Calculated properties

1. one-electron reduction of aqueous [Cu(C2H3O3)(H2O)4]⁺ to neutral [Cu(C2H3O3)(H2O)] with release of 3 H2O, ligand, in any protonation state: glycolate: LC-ωPBE-D3(BJ)/SMD//B3LYP-D4 with no outer waters and a literature proton hydration energy (remark: the same calculation in ωB97M-V/SMD missed its lab check; the method's mean absolute error on like measurements is 0.44 V) E⁰ vs. standard hydrogen electrode 0.63 V
2. 2-electron reduction of aqueous [AsO3(C6H5O2)]²⁻, with uptake of 2 H⁺, to [AsO(C6H4O2)(OH)]²⁻ and H2O, ligand, in any protonation state: catecholate: ωB97M-V/C-PCM//B3LYP-D4 with no outer waters (remark: the same calculation in ωB97M-V/SMD missed its lab check) E⁰ vs. standard hydrogen electrode 0.25 V
3. aqueous half-reaction [VOF2(H2O)3] + e⁻ ⇌ [VF2(OH)2(H2O)2]⁻: PBE0-D3(BJ)/SMD//B3LYP-D4 with no outer waters and a literature proton hydration energy (remark: the same calculation in ωB97M-V/SMD missed its lab check; the method's mean absolute error on like measurements is 0.38 V) E⁰ vs. standard hydrogen electrode -0.28 V